DFT results

rock salt Al0.67Sc0.33N with Ca on 4.17% of the cation sites and Si on 4.17% of the cation sites, stress-free, one quasi-random Al28Sc16Si2Ca2N48 cell
functional: GGA-PBEsol
remark: the same calculation in r2SCAN+rVV10 missed its lab check
E − E_wz: 62.8 meV per formula unit